DFT results

Zr2NbN3 (Immm) by PBE -> formation energy -1.51 eV/atom